Calculated properties

crystal & symmetry & case & theory & remark & result & measured \\
\hline
HfO$_2$ in non-crystalline form & - & reaction Hf-O + CH3OH → Hf-OCH3 + H-O of one molecule with one Hf-O bond, at one 2.25 Å bond picked for a low product, with the attacked Hf bonded to 6 O, and the leaving O to 3 Hf at angles of 106° and 140° to the bond, in the product & r2SCAN+rVV10 & a learned potential made the glass; other bonds change too; the molecule splits at another bond first; the attacked bond doesn't fully break & Hf–O distance (attacked atom to leaving atom) 2.49 Å; distance between the attacked Hf and the O of the molecule 2.31 Å; interatomic distance between the reacting molecule's O and the migrating H 2.89 Å; distance d(O–H) between the leaving and transferred atoms 0.98 Å & - \\
gaseous GeH2(SMe2)⁺ & - & doublet, cation of: (dimethyl sulfide)dihydridogermanium & ωB97X-D3(BJ) & - & energy of zero-point vibrations 2.533 eV & - \\
aqueous oxidation of the Ge-Ge bond of Ge(GeH3)(OH)2-GeH3 (a cluster model of germanium) by peracetic acid with HF & - & microsolvated by 3 additional waters, 1 M etchant with its components preassociated, oxidation via a stepwise route & PBE0-D3(BJ)/SMD//B3LYP-D4 & this method missed its lab check; the change with temperature is unreliable; B3LYP-D4 and ωB97M-V disagree, so the saddle may be misplaced; ωB97M-V's barriers for Ge and SiGe are far above those from measured etch rates & base-10 logarithm of the per-bond Eyring rate in s⁻¹ at 80 °C and a pre-associated etchant concentration of 1 mol L⁻¹ 0.3 & - \\
gas-phase ion-pair process e + N$_2$F$_2$ → NF⁺ + NF⁻ + e & - & parent molecule: difluorodiazene & r2SCAN-D4//ωB97X-D3(BJ) & not checked against measurements & thermochemical threshold at 0 K 16.04 eV & - \\
the aqueous cleavage of the Ge-O bond of GeCl3-OGeH3 (a cluster model of GeO2) by acid hydrolysis with H3O⁺ & - & 3 further explicit waters, etchant at 1 mol/L, associative path & r2SCAN-D4/SMD//B3LYP-D4 & this method missed its lab check & Gibbs free energy of the reactant complex relative to the separated reactants at 25 °C 35.8 kJ/mol; Gibbs free energy of the first transition state (Ge-O bond formation) relative to the separated reactants at 25 °C 61.2 kJ/mol; G$_{rel}$ of the 1st intermediate (adduct, T = 25 °C, referenced to separated reactants) 56.4 kJ/mol; G$_{rel}$ of intermediate 2 (adduct, 25 °C, reference: reactants at infinite separation) 63.5 kJ/mol; ΔG(separated reactants → adduct IM3) at 25 °C 48.7 kJ/mol; relative Gibbs energy of TS4 (Ge-O bond breaking, 25 °C, separated reactants set to zero) 62.1 kJ/mol & - \\
the gas-phase dissociation InMe(NMe2)2 → In(NMe2)2 + CH3 & - & - & r2SCAN-D4//ωB97X-D3(BJ) & not checked against measurements & bond cleavage energy at 0 K 2.25 eV & - \\
a-Si$_3$N$_4$ with 4.3 NH$_2$ sites and 4.3 NH sites per nm² of surface & - & N atom (bonded to 2 C and Ti; one of 3 alike) of intact adsorbed Ti(NMe2)4, adsorption density 0.86 nm⁻² & PBEsol ΔSCF on r2SCAN+rVV10 geometries & not checked against measurements; one small patch, and a learned potential made the glass; the surface is metastable, as it has a lower form; partly dissociated, with a bond stretched by over 18%; a bond of the surface opens & ΔE$_B$(N 1s) relative to N bound to 2 C and Ti in TDMAT vapor -0.51 eV & - \\
CHNH(ads) → HCN(ads) + H(ads) on Si-terminated tetragonal MoSi$_2$(112) & - & - & rev-vdW-DF2 & not checked against measurements; the surface itself rearranges & surface reaction energy ΔE, each adsorbate in its own cell -0.45 eV & - \\
SiBrCl(ads) → SiCl(ads) + Br(ads) on Si-terminated tetragonal WSi$_2$(112) & - & - & harmonic transition-state theory on r2SCAN+rVV10//rev-vdW-DF2 & the same calculation in rev-vdW-DF2 missed its lab check on barriers & log10 k$_{fwd}$ (s⁻¹) at 200 °C 10.1; log10 k$_{fwd}$ (s⁻¹) at 300 °C 10.5; log10 k$_{fwd}$ (s⁻¹) at 400 °C 10.8; 300 °C reverse rate constant per site at unit coverages, log10(k/s⁻¹) 7.6 & - \\
dimolybdenum nitride (Mo$_2$N) & #141 & Mo vacancy hopping, self-diffusion & RPBE on r2SCAN geometries & not checked against measurements; the host's order may not be its lowest; the perfect host can distort, which makes this less sure; the ideal crystal is unstable in this method; a lower path may be missing; activation energies built on it missed their lab check & energy barrier for migration parallel to [100] 2.32 eV; upper limit on the migration energy for diffusion in all three dimensions 2.33 eV & - \\
gas-phase dissociative ionization e⁻ + GeHMeCl → GeHMe + Cl⁺ + 2 e⁻ & - & - & ωB97M-V//ωB97X-D3(BJ) & not checked against measurements & thermochemical threshold at 0 K 16.05 eV & - \\
post-reactive complex for CuCl + SiH$_2$I$_2$ → CuI + SiH$_2$ClI (ligand exchange, gas phase) & - & singlet spin state & ωB97X-D3(BJ) & - & r_Cu–Cl (bond cleaved in the reaction) 3.48 Å; Cu-Cl Mayer bond order (bond broken by the reaction) 0.00; r_Si–I (bond cleaved in the reaction) 4.62 Å; Si-I Mayer bond order (bond broken by the reaction) 0.00; d(Cu–I) for the bond formed by the reaction 2.38 Å; MBO(Cu–I) for the bond formed during the reaction 1.04 & - \\
amorphous 10:1:1 indium-gallium-zinc oxide & - & O atom (bonded to 3 In; 2.90 Å from the defect) at interstitial H (charge -1; as a hydroxyl; nearest metals In at 2.4 Å, In at 2.5 Å, In at 2.6 Å, In at 2.7 Å and In at 2.9 Å) & DFT (r2SCAN) & such values missed their lab check; a learned potential made the glass; the structure isn't a minimum in HSE06; it may ionize in a larger cell; metals trap two of the electrons, and in HSE06 such forms are almost never as stable as charge +1; includes a lasting rearrangement of the glass & ¹⁷O NMR quadrupolar coupling parameter C_Q 5.51 MHz; quadrupolar asymmetry 0.53 & - \\
F_i defect in amorphous In-Ga-Zn oxide, cation ratio In:Ga:Zn = 2:3:1 & - & at a site where it rests at charge -1 as a fluoride ion, with F bonded to Zn at 2.10 Å, In at 2.18 Å, In at 2.55 Å, In at 2.63 Å, Fermi level at the conduction band minimum, against ½F2 & HISS & a learned potential made the glass; not checked against measurements; one site in one model & formation energy in charge state -1 -3.68 eV & - \\
gas-phase reaction Ru(cymene)(tmm) → Ru(cymene) + tmm & - & cymene: p-cymene, tmm: trimethylenemethane & a collision-limit estimate on r2SCAN-D4//PBE0-D3(BJ) with Lindemann falloff & not checked against measurements; a species has a lower, rearranged form & log k upper limit (base 10, k in s⁻¹) at 300 °C and 100 Pa N$_2$ -22.0 & - \\
Cu & Fm-3m & (112) surface, unreconstructed, vicinal to (111) & RPBE on rescaled PBEsol geometries & not checked against measurements & workfunction 4.3 eV & work function = 4.53 eV (fcc, (112) face) \\